compound  functional  remark  reaction enthalpy at 298 K [kJ/mol]
the gas-phase ligand exchange RuH3(O)F + SiH4 → RuH4(O) + SiH3F  CCSD(T)//ωB97X-D3(BJ)  not checked against measurements; a species has a lower, rearranged form  -148.2
the gas-phase oxidative addition RuCl4 + CH3CH2I → Ru(C2H5)Cl4I  PW6B95-D3(BJ)//ωB97X-D3(BJ) (ωB97X-V for some structures)  the same calculation in ωB97M-V missed its lab check on transition metals' reaction enthalpies; a ground state's spin is unsure; spin-contaminated; a species has a lower, rearranged form; a species is a high-lying triplet, not what would really form  68.0